First-principles data

r2SCAN+rVV10 run on SiMe3(NHSiMe3) adsorbed on bare GaN(10-10), coverage 0.55 per nm², intact (remark: at best metastable, as a reacted form is lower in r2SCAN+rVV10) finished: shortest N-Ga bond length between adsorbate and surface = 2.16 Å, shortest H···N hydrogen-bond distance in N-H···N, adsorbate as donor = 2.10 Å, largest change in Si–N bond distance upon adsorption = 0.090 Å, largest change in N–H bond distance upon adsorption = 0.034 Å, largest change in Si–C bond distance upon adsorption = -0.015 Å